Calculations on one W adatom at the triangular-microfaceted B step of the Zr(0001) surface with r2SCAN+rVV10 (remark: the adatom is metastable, as it's lower once it enters or rearranges the surface; the slab's magnetism may be an artefact) yield an energy change on moving from the terrace to the foot of the step of -1.533 eV.
Calculations on a gallium–hydrogen defect pair (Ga_Al–Hᵢ) in alpha-aluminum(III) oxide in R3̄c (spin magnetic moments of 1 and 0 μB in charge states 0 and -1, respectively) with hybrid DFT (HSE06) (remark: one charge is never the lowest (negative U); such values missed their lab check) yield a reorganisation energy λ for q = 0, starting at the q = -1 equilibrium geometry of 2.10 eV, a Huang–Rhys factor for lattice relaxation after the charge-state change -1 → 0, evaluated in charge state 0 of 44, an effective phonon energy at charge 0, 0/-1 configuration coordinate of 42 meV, a reorganisation energy λ for q = -1, starting at the q = 0 equilibrium geometry of 2.27 eV, a Huang–Rhys factor for lattice relaxation after the charge-state change 0 → -1, evaluated in charge state -1 of 45 and an effective phonon energy at charge -1, 0/-1 configuration coordinate of 46 meV.
With DFT-PBEsol, we obtain for an ordered alloy formed by replacing 1 out of every 16 W atoms with Ca in wolfram in Im3̄m (neutral W₁₅Ca supercell, space group Pm-3m, uniaxial tension along [100], transverse stresses relaxed) a true stress at 1% elongation of 3.55 GPa, a true stress at 2.5% elongation of 8.42 GPa, a true stress at 5% elongation of 15.5 GPa, a true stress at 7.5% elongation of 21.1 GPa, a true stress at 10% elongation of 24.5 GPa and a true stress at 12.5% elongation of 26.4 GPa.
Calculations on an isolated slab with 6 metal-atom layers built from bulk ferroelectric Pca21 HfO₂ in the (011) orientation (polarization along the c axis, (1×2) surface cell, 1 O²⁻ added to the positive side and 1 removed from the negative side per 74 Å²) with HSE06 on r2SCAN+rVV10 geometries (remark: not checked against measurements; the bare film is only metastable) yield an energy change relative to the bare film per pair of surface charges added (negative = favorable) of -1.926 eV and a ΔIP vs. bare film (bulk VBM reference, mean of both surfaces) of -0.07 eV.
With ωB97M-V/SMD//B3LYP-D4, we obtain for the aqueous cleavage of the Si-H bond of Si(OSiH3)2(SiH3)-H (a cluster model of silicon's native oxide) by NH2O⁻ (3 further explicit waters, etchant at 1 mol/L, associative path) (remark: this method missed its lab check; no saddle was found, so a constrained structure stands in for it) an electronic energy of transition state 1 (silicon–oxygen bond formation) referenced to the infinitely separated reactants of -30.2 kJ mol⁻¹.
With r2SCAN+rVV10, we obtain for the band of the antisymmetric deformation of CH3 bonded to Al (4 modes per cell) at the reacting site before the step O-H* + O-AlMe2* → (O)2AlMe* + CH4 (earlier: AlMe3 monomer binds at O-H and loses Me as CH4) on InGaZnO₄ (amorphous, surface OH: 6.9 nm⁻²) (cell covering 1.2 square nanometres) (remark: such values missed their lab check in r2SCAN+rVV10; one small patch, and a learned potential made the glass; noisy force constants) a ν̃_harm of the band's lowest-wavenumber component of 1433 cm-1 and a harmonic wavenumber of the highest mode in the band of 1458 cm-1.
With RPBE//r2SCAN+rVV10, we obtain for the reaction Zn* + 2 F* + PMe3(g) → ZnF2(PMe3)(g) at the added Zn atom (originally bonded to 5 F) on ZnF2(110) with one added ZnF2 unit (1.65 nm² cell) (remark: not checked against measurements) a total reaction energy per atom removed of 0.01 eV.
With HISS, we obtain for a substitutional antimony impurity at the gallium site (Sb_Ga) in gallium monoarsenide (spin magnetic moments of 0 and 1 μB in charge states +2 and +1, respectively) (remark: such barriers missed their lab check, and real ones can be far lower) a nonradiative electron capture barrier in the Marcus approximation, charge state +2 before capture of 0.33 eV, a classical hole-capture energy barrier from the crossing of the configuration-coordinate curves, initial charge +1 of 0.89 eV and an Eb (Marcus), hole capture, q = +1 of 0.79 eV.
With DFT (r2SCAN), we obtain for tantalum diffusing by the vacancy mechanism in titanium diboride in P6/mmm (on the Ti sublattice, in a pair with one Ti vacancy) a tantalum Bader net charge in the minimum-energy state of 1.58 e, a magnetic moment of Ta in the lowest-energy state of 0 μ_B, a relaxation volume in the lowest-energy state of -0.2 Å³, a closest Ta-B contact in the lowest-energy structure of 2.37 Å and a closest Ta-Ti contact in the lowest-energy structure of 3.01 Å.
Calculations on an O atom (bonded to 2 In, 1 Ga and 1 Zn; 2.75 Å from the defect) at an O vacancy holding one H (charge -1; as H on metal; the missing O was bonded to 2 In and 1 Ga; nearest metals In at 1.6 Å, In at 2.1 Å, Ga at 2.4 Å, Zn at 3.6 Å and In at 3.9 Å) in amorphous In-Ga-Zn-O (In:Ga:Zn = 10:1:1) with HSE06 on r2SCAN geometries (remark: such values missed their lab check; a learned potential made the glass; it may ionize in a larger cell; metals trap two of the electrons, and in HSE06 such forms are almost never as stable as charge +1) yield a ¹⁷O quadrupolar coupling constant C_Q of 2.34 MHz.
With r2SCAN+rVV10 on rev-vdW-DF2 geometries, we obtain for an ordered monolayer of the thiol C18H38S (R-SH → RS* + H*, R = octadecyl, H* on a surface anion) on (001) face of bare monoclinic ZrO₂ (molecular coverage 3.73 nm⁻², 1 per periodic cell) (remark: not checked against measurements; the surface may rebuild to a lower form) an energy of reaction per attached molecule starting from the unfunctionalised substrate and the gas (negative if downhill) of -3.18 eV.
Calculations on solid Co(C15H23Si2)(cod) (C15H23Si2 has SMILES C[Si](C)(C)c1cc([Si](C)(C)C)[c-]2ccccc12) (molecular solid, space group: P21/c, formula units per primitive cell: 4) with PBE0-D4//rev-vdW-DF2 (remark: the same calculation in rev-vdW-DF2 missed its lab check on differences between like compounds) yield an electronic energy change on sublimation (no vibrational terms) of 118.9 kJ mol⁻¹, a ΔH_sub(298 K) estimated as ΔE_static − 2RT of 113.9 kJ mol⁻¹ and a D4 London dispersion contribution to the sublimation energy (no vibrations) of 144.3 kJ mol⁻¹.
Calculations on a shorted capacitor of polar (Pca21) ZrO2 (001) between O-ended RuO2(100) electrodes (8 cation planes thick, rutile RuO2 strained to fit the film, abrupt single-domain model, polarization counted from cubic fluorite, polarized from bottom to top, with one O moved from the film's outermost layer into the electrode at the top interface, one per 80 Å², neutral cell, planes counted from the interface that the polarization points away from) with r2SCAN+rVV10 (remark: not checked against measurements; an electrode reconstructed; the film's middle turned into the tetragonal phase) yield a layer-resolved defect-induced band shift vs. EF (cation layer 1) of -0.06 eV, a layer-resolved defect-induced band shift vs. EF (cation layer 2) of -0.11 eV, a layer-resolved defect-induced band shift vs. EF (cation layer 3) of -0.14 eV, a layer-resolved defect-induced band shift vs. EF (cation layer 4) of -0.16 eV, a layer-resolved defect-induced band shift vs. EF (cation layer 5) of -0.18 eV and a layer-resolved defect-induced band shift vs. EF (cation layer 6) of -0.17 eV.
With DFT (r2SCAN), we obtain for an O atom (bonded to 2 Ga and 1 Zn; 3.00 Å from the defect) at an O vacancy holding one H (charge +1; as H on metal; the missing O was bonded to 1 In, 2 Ga and 1 Zn; nearest metals Ga at 1.8 Å, Zn at 2.1 Å, Ga at 2.3 Å, In at 2.4 Å and Ga at 3.5 Å) in amorphous In-Ga-Zn-O (In:Ga:Zn = 1:4:1) (remark: such values missed their lab check; a learned potential made the glass) a ¹⁷O quadrupolar coupling constant C_Q of 3.51 MHz and an asymmetry parameter η of the electric field gradient tensor of 0.82.
Calculations on an ordered monolayer of the thiol C12H26S (R-SH → RS* + H*, R = dodecyl, H* on a surface anion) on uncovered (0001) surface of the hexagonal phase of La₂O₃ (molecular coverage 3.74 nm⁻², 2 per periodic cell) with rev-vdW-DF2 (remark: includes a rearrangement of the surface) yield a number of gauche defects in the chains of 0 per cell, an average number of molecule–surface bonds of 3 per molecule and an average S–La bond length (molecule–surface) of 3.10 Å.
With hybrid DFT (HSE06), we obtain for a calcium–vacancy defect pair (Ca_Ga–Vac_O) in beta-gallium sesquioxide (defect charge +2, electron spin 1/2, Ga site with 4 Ga–O bonds averaging 1.84 Å and O site with 3 O–Ga bonds averaging 1.91 Å, symmetry approx. C1) a total calcium spin population of 0.00 electrons, a total gallium spin population of -0.02 electrons and a total oxygen spin population of 1.02 electrons.